Computed values

1. ErSb(100) on top of CaCO$_{3}$(0001): r2SCAN+rVV10 shortest distance across 2.19 Å, interface dipole 0.528 eV
2. Rh(100) on top of GdTaO$_{4}$(001): r2SCAN+rVV10 shortest distance across 2.04 Å, interface dipole 0.599 eV
3. Ni$_{2}$Si(001) on top of K$_{2}$S$_{3}$(010), coincidence cell 3: r2SCAN+rVV10 shortest distance across 2.13 Å, interface dipole 0.422 eV
4. Ge$_{2}$Sb$_{2}$Te$_{5}$(0001) on top of SiO$_{2}$(001) (P4$_{1}$2$_{1}$2): r2SCAN+rVV10 shortest distance across 2.31 Å, interface dipole -2.79 eV
5. TiGa$_{3}$(101) on top of hexagonal ZnS(10-10) [4H polytype]: r2SCAN+rVV10 shortest distance across 2.35 Å, interface dipole -0.578 eV
6. BaMg$_{2}$Bi$_{2}$(0001) on top of trigonal SiO$_{2}$(01-11): r2SCAN+rVV10 shortest distance across 1.85 Å
7. IrO$_{2}$(110) on top of Mg$_{3}$NF$_{3}$(100): r2SCAN+rVV10 shortest distance across 1.98 Å, interface dipole 1.55 eV
8. Cu$_{2}$SnTe$_{3}$(010) on top of AlInP$_{2}$(001) [zincblende (100)]: r2SCAN+rVV10 shortest distance across 2.23 Å, interface dipole -0.218 eV
9. ThN(111) on top of Ga$_{2}$S$_{3}$(010): r2SCAN+rVV10 shortest distance across 2.68 Å
10. Zr(10-11) on top of Ga$_{4}$GeO$_{8}$(001): r2SCAN+rVV10 shortest distance across 2.17 Å, interface dipole -1.13 eV
11. Pd$_{3}$Te$_{2}$(010) on top of CdZnTe$_{2}$(001) [zincblende (100)]: r2SCAN+rVV10 shortest distance across 2.54 Å, interface dipole 0.168 eV
12. LaCuO$_{2}$(01-12) on top of Si(100): r2SCAN+rVV10 shortest distance across 1.72 Å
13. Au(110) on top of polar orthorhombic ZrO$_{2}$(110), coincidence cell 3: r2SCAN+rVV10 shortest distance across 2.19 Å, interface dipole 1.23 eV
14. Nd$_{2}$O$_{3}$(0001) on top of Si(111): r2SCAN+rVV10 shortest distance across 1.70 Å
15. PtSe$_{2}$(0001) on top of LaVO$_{4}$(001): r2SCAN+rVV10 shortest distance across 2.86 Å, interface dipole -0.0480 eV
16. SrMg$_{2}$Bi$_{2}$(0001) on top of trigonal SiO$_{2}$(01-11), coincidence cell 2: r2SCAN+rVV10 shortest distance across 1.85 Å